Simulation summary

interstitial C near the interface of SiO2 on the polar faces of 4H-SiC, 1.0 Å into the amorphous SiO2 from interface 1, the Si face, (0001), of 4H-SiC against SiO2, bonded to 1 H + 1 O + 1 Si at charge +2, bonded to 1 O + 3 Si at charge -2
functional: HISS
remark: one site in one model; one charge is only metastable; includes a wider rearrangement of the stack; the same calculation in HSE06 missed its lab check
transition level above valence band of 4H-SiC (-1/-2): 4.34 eV